Calculated properties

1. monoclinic AuTlI2 (C2/m, #12), -1% uniaxial strain along [001]: DFT (PBEsol) strain energy 0.162 meV atom⁻¹, uniaxial normal stress (compression negative) -0.147 GPa
2. SrCaO2 (R-3m), -4.5% biaxial strain in the (11-20) plane, other dimensions held: r2SCAN meta-GGA strain energy 57.07 meV atom⁻¹, avg. in-plane stress (+ = tension) -14.18 GPa
3. tetragonal OsNaCsO4 (I-4, #82), -1.5% biaxial strain in the (100) plane: DFT (PBEsol) strain energy 1.006 meV atom⁻¹, avg. in-plane stress (+ = tension) -0.476 GPa
4. monoclinic Pt10RhIr (C2/m, #12), +3% biaxial strain in the (001) plane: PET-MAD-S 1.6 (machine-learned potential) strain energy 14.87 meV atom⁻¹, avg. in-plane stress (+ = tension) 4.992 GPa
5. rhombohedral Al4InN2P3 (R3m, #160), +3% biaxial strain in the (10-10) plane, other dimensions held: r²SCAN+rVV10 strain energy 23.93 meV atom⁻¹, avg. in-plane stress (+ = tension) 6.920 GPa
6. Zr3GeO8 (I-42m), -1% biaxial strain in the (110) plane: rigid-ion Morse (force field) strain energy 2.401 meV atom⁻¹, avg. in-plane stress (+ = tension) -3.580 GPa
7. tetragonal TiHfN2S (I4mm, #107), -0.5% biaxial strain in the (001) plane: MS0 strain energy 0.892 meV atom⁻¹, avg. in-plane stress (+ = tension) -1.198 GPa
8. tetragonal zinc tantalate (ZnTa2O6) (P42/mnm, #136), +3% uniaxial strain along [001], other dimensions held: DFT (PBEsol) strain energy 11.47 meV atom⁻¹, uniaxial normal stress (compression negative) 10.38 GPa
9. chalcopyrite cadmium silicon arsenide (I-42d, #122), +2% biaxial strain in the (100) plane, other dimensions held: mBEEF strain energy 7.704 meV atom⁻¹, avg. in-plane stress (+ = tension) 2.741 GPa
10. ReIr5 (Cmmm), +3% biaxial strain in the (001) plane: PET-OMAD-S (machine-learned potential) strain energy 48.02 meV atom⁻¹, avg. in-plane stress (+ = tension) 17.23 GPa
11. double perovskite strontium aluminum niobate, +1.6% uniaxial strain along [110]: DFT (PBEsol) strain energy 2.583 meV atom⁻¹, uniaxial normal stress (compression negative) 4.391 GPa
12. Ni4Sn5Ge3 (P-43m), +1.6% uniaxial strain along [001]: HISS strain energy 1.985 meV atom⁻¹, uniaxial normal stress (compression negative) 2.218 GPa